DFT results

When Sn substituting for Pt in L12 Fe3Pt in Pm-3m (1 in 8) is calculated with HISS (remark: doubtful: the cells may be in different spin or electronic states, so their differences needn't come from the stated change), the density of states within about 0.4 eV of the Fermi energy is 0.205 states/eV per atom, the spin polarization P close to the Fermi level is -9.01 %, the net spin magnetisation per cell is 75.46 Bohr magnetons and the highest spin magnetic moment among all atomic sites is 3.223 Bohr magnetons.

We ran r²SCAN+rVV10 on the Nb_Cr defect in Ag2Cr2O7 in C2/m (1 in every 6 substituted) and found that its substitution energy is -1.7 eV.

When the Bi_S defect in luzonite Cu3AsS4 (1 in every 16 substituted) is calculated with HSE06 (remark: doubtful: it includes the strain energy of another functional's geometry), the substitution energy is 2.2 eV.

When the (100) surface plane of Mg2ZnN2 in C2/m (18.5 Å slab) is calculated with HSE06, the calculated band-gap energy is 1.7 eV.

We ran OFR2 on SrPd2As2P2 in Immm and found that its density of states within about 0.4 eV of the Fermi energy is 0.282 states/eV per atom.

When NaGe6 in Cmcm is calculated with GFN1-xTB (tight binding) (remark: doubtful: it relaxed to a cell whose proportions differ from the given one's by over 8%), the density of states within about 0.4 eV of the Fermi energy is 0.270 states/eV per atom.

When the Pd_Lu^× defect in LuPdAs in P31m (27-atom cell, chemical potentials of the pure elements) is calculated with PET-MAD-S 1.6 (machine-learned potential), the energy of formation is 2.8 eV.

When the Al_Sc^× defect in ScAu2Al in Fm-3m (32-atom supercell) is calculated with HSE06, the density of states within about 0.4 eV of the Fermi energy is 0.335 states/eV per atom.

When Ca2Zn4InGa3 in P-4m2 is calculated with HSE06, the density of states within about 0.4 eV of the Fermi energy is 0.285 states/eV per atom.

We ran PBEsol on Zn3S2Te in P63mc and found that its V/N is 22 Å^3/atom.

When the (100) surface of Pt4Ni5 in I4/mmm (7.8 Å film) is calculated with SevenNet-0 (machine-learned potential), the surface energy σ is 2.0 J/m².

We ran LDA on the V_Ni^× defect in PdNi2Si2 in P4/mbm (30-atom supercell) and found that its density of states within about 0.4 eV of the Fermi energy is 0.205 states/eV per atom.